## rearranged form of bare monoclinic HfO2(001), then modified (O replaced by 2 Br: 2.8 per nm²), recoil ejection of HfBr2 from the surface, kick along the outward normal to the group HfBr2 as a whole with ligands that it shared with its neighbours, which has 3 Hf-O and 2 Br-Hf bonds to the surface and whose Hf lies 2.47 Å below the highest atom, 1.06 nm² cell at 0 K, one trajectory after a recoil of 11.77 eV
r2SCAN molecular dynamics results
remark: may be off, as the trajectory didn't conserve energy well
gain in potential energy (at 284.03 fs): 7.78 eV
gain in potential energy (at 380.03 fs): 8.56 eV